Calculated properties

| formula | space group | method | result |
|---|---|---|---|
| aluminum vanadate | Cmcm, No. 63 | r²SCAN+rVV10 | formation enthalpy -2.9 eV atom⁻¹ |
| CaP3O8F | P2_1, No. 4 | DFT (PBEsol) | Ce³⁺ 5d relaxed excited-state energy 4.18 eV |